DFT results

formula, space group, functional, remark, result
RbPuF5, C2/c, r2SCAN, -, magnetisation 0.28 T
FeGaIrO₆, No. 163, r2SCAN+U, -, net moment 0.00 μB/atom
WRh₆Pt₂, No. 12, r2SCAN, -, nearest neighbours (Rh–Rh) 2.64 Å; nearest neighbours (W–Rh) 2.68 Å; nearest neighbours (Rh–Pt) 2.69 Å
C6H12CaO12S2, P-1, r2SCAN + SOC, -, r2SCAN gap with the coupling 4.26 eV
ZrNi₂ZnAl₄, No. 139, r2SCAN, -, unscreened plasma energy of free electrons 4.38 eV; least unscreened plasma energy over polarisations 3.37 eV; lowest plasmon 16.86 eV; sunlight absorbed by an opaque piece 47 %; daylight through a 10 nm film 29 %; width of hyperbolic range 0.00 eV
SrCaGe4, Immm, r2SCAN, "metallic, and in good metals electrons carry most of the heat", bulk over shear modulus 1.98; longitudinal sound speed 4.15 km/s; transverse sound speed 2.28 km/s; mean sound speed 2.54 km/s; Debye temperature 260 K; minimum lattice thermal conductivity 0.57 W/(m K)
ordered Hf₀.₅Zr₁.₅S₃, No. 12, r2SCAN, -, elastic constant (C11) 158 GPa; elastic constant (C12) 41.8 GPa; elastic constant (C13) 58.6 GPa; elastic constant (C22) 165 GPa; elastic constant (C23) 60.4 GPa; elastic constant (C33) 133 GPa
PrBi₂O₄I, No. 123, r2SCAN shifted to the HSE06 gap, -, refractive index at long wavelengths 2.43; electronic permittivity 5.90; refractive index at 589 nm 2.60; birefringence at long wavelengths 0.145; birefringence at 589 nm 0.202; onset of direct absorption at 1 per μm 2.49 eV
C12H14I2N2, P21/c, r2SCAN+rVV10, -, field gradient Vzz (N) -1.75 ×10²¹ V/m²; field gradient's asymmetry (N) 0.10; quadrupole coupling size (N) 0.863 MHz; highest NQR line (N) 0.670 MHz; field gradient Vzz (I) -2.99 ×10²¹ V/m²; field gradient's asymmetry (I) 0.42
Ti₄Rh₅Zn, No. 123, r2SCAN, -, "electrons per atom (filled shells, Ti 3d) 2.7; band centre from the Fermi level (filled shells, Ti 3d) -2.98 eV; electrons per atom (filled shells, Rh 4d) 8.4; band centre from the Fermi level (filled shells, Rh 4d) -3.50 eV; electrons per atom (filled shells, Zn 3d) 10; band centre from the Fermi level (filled shells, Zn 3d) -7.60 eV"
CaLaCuAl7, P4mm, r2SCAN, -, reflectance (450 nm) 63 %; reflectance (550 nm) 64 %; reflectance (633 nm) 61 %; reflectance (650 nm) 60 %
MnPtAl, No. 194, r2SCAN, -, "electrons per atom (filled shells, Mn 3d) 5.5; band centre from the Fermi level (filled shells, Mn 3d) -3.20 eV; electrons per atom (filled shells, Pt 5d) 9.1; band centre from the Fermi level (filled shells, Pt 5d) -4.08 eV; electrons per atom (filled shells, Al 3p) 2.5; band centre from the Fermi level (filled shells, Al 3p) -3.96 eV"
ordered Rb₀.₅K₀.₅Se, No. 189, r2SCAN+rVV10, -, hole mass (in the ab plane) 5.3 m_e; hole mass (along c) 0.89 m_e
Cs₂EuI₂Cl₂, No. 139, r2SCAN+rVV10, -, field gradient Vzz (Cl) 1.76 ×10²¹ V/m²; field gradient's asymmetry (Cl) 0.62; quadrupole coupling size (Cl) 3.49 MHz; highest NQR line (Cl) 1.85 MHz
Ti₃MoSn₂, No. 65, r2SCAN, -, resistivity times mean free path along worst axis 28.1 ×10⁻¹⁶ Ω m²
CsAgLaBr₅, No. 15, HSE06, -, calculated band gap 4.30 eV
Cu₂AuGa₂, No. 12, r2SCAN, -, energy of formation -0.06 eV/atom
BaNi₈P₄, No. 87, r2SCAN, -, mean Bader basin volume (Ba) 23.8 Å³; mean Bader basin volume (Ni) 11.1 Å³; mean Bader basin volume (P) 15.6 Å³
TaNb₂Al₂, No. 127, r2SCAN, -, interband ε2 (3 eV) 16; interband ε2 (5 eV) 11
ZrSe, No. 194, r2SCAN, -, shear modulus 70.8 GPa; Young's modulus 179 GPa; Poisson ratio 0.26; density 7.07 g/cm³; hydrostatic bulk modulus 123 GPa; universal anisotropy index 1.9
NaMn₆(P₃O₁₀)(P₂O₇)₂, No. 11, r2SCAN+U, -, distance to the next valence band of its spin 0.00 eV
RaPbF₆, No. 148, r2SCAN, -, calculated least direct gap with spin-orbit coupling 4.08 eV
Sr₃InSn₃, No. 12, r2SCAN, -, "electrons per atom (filled shells, Sn 5p) 3.4; band centre from the Fermi level (filled shells, Sn 5p) -2.18 eV"
V₆PtGa₅, No. 71, r2SCAN, -, "electrons per atom (filled shells, Ga 4p) 2.5; band centre from the Fermi level (filled shells, Ga 4p) -3.87 eV"